rev-vdW-DF2 gives CH2CH(CH2)O/Mo(321) (remark: this method missed its lab check) a reaction energy to form it from the gases CH4, H2O and H2 of 0.85 eV.